Crystal & Space group & System & Theory & Computed largest E$_{g}$ near the Fermi energy [eV] & Computed E$_{LUMO}$ − E$_{HOMO}$ [eV] \\
\hline
InAl$_{2}$Sb$_{3}$ & Pm & In$_\text{Al}^{0}$ (site 1 of 4), 48-atom cell & DFT-HSE06 & 1.474 & 1.474 \\